Calculated properties

- RuNbO₄ (No. 65): SevenNet-0 (machine-learned potential) mean atomic volume 12 Å3/atom
- GeMg₂Se₃ (No. 164): RPBE (remark: without LO-TO splitting) highest Γ-point phonon frequency 306 1/cm
- Mo₄Re (No. 12), biaxially strained by +1% in the (001) plane, cell otherwise fixed: PET-OMat-S (machine-learned potential) E_strained − E_unstrained 5.632 meV per atom, mean in-plane normal stress in the tension-positive convention 5.624 GPa
- Cr3TaCN3 (P3m1): PET-MAD-S 1.6 (machine-learned potential) mean atomic volume 9 Å3/atom
- SnGe (No. 186): MACE-MPA-0 (machine-learned potential) mean atomic volume 29 Å3/atom
- CsLiTa₂O₆ (No. 160): MACE-MPA-0 (machine-learned potential) (remark: without LO-TO splitting) highest Γ-point phonon frequency 845 1/cm
- PdAgAuIn (No. 156): PET-OMat-S (machine-learned potential) mean atomic volume 19 Å3/atom
- NiSi (P63/mmc), started as wurtzite: vdW-DF2 electronic DOS in a window of about ±0.2 eV centered on the Fermi energy 0.604 states/eV per atom, energy per atom referenced to the P213 structure 124.7 meV per atom
- BiInCr₂O₆ (No. 146): PBE+U formation enthalpy -2.0 eV atom⁻¹
- Hf₂ZrTiN₄ (No. 10), -1% biaxial strain parallel to (001): DFT (PBEsol) electronic DOS in a window of about ±0.2 eV centered on the Fermi energy 0.375 states/eV per atom, E_strained − E_unstrained 3.371 meV per atom, mean in-plane normal stress in the tension-positive convention -4.858 GPa
- MnFeGa₄O₈ (No. 216): r2SCAN meta-GGA (remark: not the ground state) mean atomic volume 11 Å3/atom
- Ge₂SbInSe₅ (No. 156): r2SCAN+rVV10+SOC (remark: doubtful: it includes the strain energy of another functional's geometry) formation enthalpy -0.3 eV atom⁻¹